r²SCAN run on MoRuAl [I4mm, tetragonal], (110) facet, 4.2 Å thick film finished: density of states within about 0.2 eV of the Fermi energy = 0.804 states/eV per atom
r2SCAN+SOC run on Pd6ZnIn5 [C2/m], (010) surface, 6.8 Å film (remark: doubtful: the k-mesh, or the interpolation on it, may be too coarse) finished: density of states within about 0.2 eV of the Fermi energy = 0.371 states/eV per atom
rev-vdW-DF2 run on WReS2Se2 [Cm, monoclinic] finished: density of states within about 0.2 eV of the Fermi energy = 0.425 states/eV per atom
LDA run on TiMo3 [P21/m, monoclinic], (010) facet, 6.6 Å thick film finished: density of states within about 0.2 eV of the Fermi energy = 1.085 states/eV per atom
HSE run on La4SnSe3 [I4/mmm], (100) surface, 15.4 Å film finished: density of states within about 0.2 eV of the Fermi energy = 0.366 states/eV per atom
LDA+SOC run on Fe2Co [I4/mmm, tetragonal] finished: density of states within about 0.2 eV of the Fermi energy = 0.685 states/eV per atom, maximum local spin moment = 2.549 μ_B, largest orbital moment magnitude on any atom = 0.076 μ_B
r2SCAN+rVV10 run on Ca4Mg [I4/m], (101) surface, 11.1 Å film finished: density of states within about 0.2 eV of the Fermi energy = 1.123 states/eV per atom
GGA-PBEsol run on Heusler ZrNi2In finished: density of states within about 0.2 eV of the Fermi energy = 0.801 states/eV per atom, Fermi-surface average of v_F = 3.373 10⁵ m/s